- Zn2MgO3 [Cmc21, #36]: r²SCAN+rVV10 density 4.78 g/cm³, energy above competing phases 41 meV/atom, cohesive energy 4.35 eV/atom
- Cu4MgSc3 [R-3m, #166]: DFT (r2SCAN) density 5.19 g/cm³, energy above competing phases 8 meV/atom, cohesive energy 3.90 eV/atom, states at Fermi level 0.53 per eV per atom